lead-zinc melilite (Pb2ZnSi2O7) was studied in DFT-r2SCAN, where its average QTAIM charge of Pb equals 1.47 e, its average QTAIM charge of Zn equals 1.36 e, its average QTAIM charge of Si equals 3.31 e and its average QTAIM charge of O equals -1.56 e.
Within DFT-r2SCAN, IrAsSe (P2_13) is found to have an average QTAIM charge of Ir of -0.03 e, an average QTAIM charge of As of 0.28 e and an average QTAIM charge of Se of -0.24 e.
Within r²SCAN+rVV10, La4P3F (Cmmm) is found to have an average QTAIM charge of La of 1.59 e, an average QTAIM charge of P of -1.82 e and an average QTAIM charge of F of -0.90 e.
Within r²SCAN+rVV10, CoRhTe4 (P2/m) is found to have an average QTAIM charge of Co of 0.11 e, an average QTAIM charge of Rh of -0.24 e and an average QTAIM charge of Te of 0.03 e.
Mg3PdO2(BO3)2 (C2/m) was studied in DFT-r2SCAN, where its average QTAIM charge of Mg equals 1.77 e, its average QTAIM charge of Pd equals 1.47 e, its average QTAIM charge of B equals 2.41 e and its average QTAIM charge of O equals -1.45 e.
SrAlSi (P6_3/mmc) was studied in DFT-r2SCAN, where its average QTAIM charge of Sr equals 1.33 e, its average QTAIM charge of Al equals 1.14 e and its average QTAIM charge of Si equals -2.47 e.
Within DFT-r2SCAN, MgSnSi4O10 (P4/ncc) is found to have an average QTAIM charge of Mg of 1.78 e, an average QTAIM charge of Sn of 1.47 e, an average QTAIM charge of Si of 3.35 e and an average QTAIM charge of O of -1.67 e.
Within r²SCAN+rVV10, C14H12MnNO3 (P-1) is found to have an average QTAIM charge of N of -1.25 e, an average QTAIM charge of H of 0.06 e, an average QTAIM charge of Mn of 1.03 e, an average QTAIM charge of C of 0.23 e and an average QTAIM charge of O of -1.23 e.
Within DFT-r2SCAN, CaPd3Cu2 (P6/mmm) is found to have an average QTAIM charge of Ca of 1.47 e, an average QTAIM charge of Pd of -0.50 e and an average QTAIM charge of Cu of 0.01 e.
CsP2AtO8 (C2/m) was studied in DFT-r2SCAN, where its average QTAIM charge of Cs equals 0.93 e, its average QTAIM charge of P equals 3.85 e, its average QTAIM charge of At equals 3.03 e and its average QTAIM charge of O equals -1.46 e.
Within DFT-r2SCAN, Sr2PtIrN2 (Pmmm) is found to have an average QTAIM charge of Sr of 1.47 e, an average QTAIM charge of Pt of -0.15 e, an average QTAIM charge of Ir of -0.21 e and an average QTAIM charge of N of -1.29 e.
Within DFT-r2SCAN, Ti4Mn3Rh (Pmmm) is found to have an average QTAIM charge of Ti of 1.21 e, an average QTAIM charge of Mn of -1.05 e and an average QTAIM charge of Rh of -1.72 e.